{"compound": "CaRh2Si2", "space_group": "I4/mmm", "method": "r²SCAN", "interband contribution to ε_2 at 3 eV": 11, "interband contribution to ε_2 at 5 eV": 5.6}
{"compound": "ZnGa3Al4", "space_group": "Pmna", "method": "r²SCAN", "interband contribution to ε_2 at 3 eV": 5.6, "interband contribution to ε_2 at 5 eV": 1.1}
{"compound": "ScCuAg2", "space_group": "I-4m2", "method": "r²SCAN", "interband contribution to ε_2 at 3 eV": 12, "interband contribution to ε_2 at 5 eV": 5.5}
{"compound": "MgGa2Al3", "space_group": "C2/m", "method": "r²SCAN", "interband contribution to ε_2 at 0.5 eV": 216, "interband contribution to ε_2 at 0.75 eV": 109, "interband contribution to ε_2 at 1 eV": 76, "interband contribution to ε_2 at 1.25 eV": 64, "interband contribution to ε_2 at 1.5 eV": 53, "interband contribution to ε_2 at 2 eV": 25}